DFT results

Calculations on Ni₅F₁₂ [P2/m, monoclinic] with r2SCAN+U yield an energy of formation of -2.02 eV per atom.
With HSE06, we obtain for BaB₂O₃F₂ [Pnc2, orthorhombic] a calculated least direct gap of 8.93 eV.
Calculations on Na₂CrMoS₄ [P2/m, monoclinic] with r²SCAN yield a volume of 18.3 Å³ per atom.
With r²SCAN, we obtain for Ba₃Fe₂RuO₉ [R3m, rhombohedral] an energy of formation of -2.21 eV per atom.